EAM (force field) gives TiNi5 [Cmmm] a volume per atom of 11.7 Å³ per atom.
PET-MAD-S 1.6 (machine-learned potential) gives lithium hexafluoroarsenate (LiAsF6) [Fm-3m] a volume per atom of 13.2 Å³ per atom.
DFT-r2SCAN gives Cd2SeS [P-4m2] (4 + 4 superlattice) a volume per atom of 27.1 Å³ per atom.
DFT-PBEsol gives AgNi2Co3 [P4/mmm] a volume per atom of 11.5 Å³ per atom.